Crystal & Space group & System & Method & Remark & Result \\
\hline
luzonite-type InGa$_3$As$_4$ & - & electrons in the conduction band & HSE06 + SOC & - & 600 K Seebeck coefficient when doped to 1e+18 carriers per cubic centimeter -230 μV/K; 600 K Seebeck coefficient when doped to 1e+19 carriers per cubic centimeter -89 μV/K \\
Ag$_2$In$_2$SiSe$_6$ & Cc, no. 9 & electrons in the conduction band & HSE06 + SOC & - & 600 K Seebeck coefficient when doped to 1e+18 carriers per cubic centimeter -363 μV/K; 600 K Seebeck coefficient when doped to 1e+19 carriers per cubic centimeter -178 μV/K; 600 K Seebeck coefficient when doped to 1e+20 carriers per cubic centimeter -59 μV/K \\
NaCa2IO6 & P21/c & holes & r2SCAN + SOC & The holes are so heavy that they may hop rather than move in bands, which the calculation assumes & 600 K Seebeck coefficient when doped to 1e+18 carriers per cubic centimeter 851 μV/K; 600 K Seebeck coefficient when doped to 1e+19 carriers per cubic centimeter 653 μV/K; 600 K Seebeck coefficient when doped to 1e+20 carriers per cubic centimeter 454 μV/K; 600 K Seebeck coefficient when doped to 1e+21 carriers per cubic centimeter 252 μV/K \\
BaAsS$_3$ & P2$_1$/c, no. 14 & positive charge carriers (holes) & HSE06 + SOC & - & 600 K Seebeck coefficient when doped to 1e+18 carriers per cubic centimeter 757 μV/K; 600 K Seebeck coefficient when doped to 1e+19 carriers per cubic centimeter 558 μV/K; 600 K Seebeck coefficient when doped to 1e+20 carriers per cubic centimeter 360 μV/K; 600 K Seebeck coefficient when doped to 1e+21 carriers per cubic centimeter 160 μV/K \\